DFT results

rhombohedral CdPb₃Te₄(112̄0) [R3̄m], 11.2 Å film / DFT-PBEsol / specific surface energy 0.38 J/m²
monoclinic Hf₄CN₃ [C2/m], neutral vacancy on the hafnium sublattice (site 4 of 4), 48-atom cell, from the pure elements / DFT-PBEsol / defect formation enthalpy ΔH_f 5.70 eV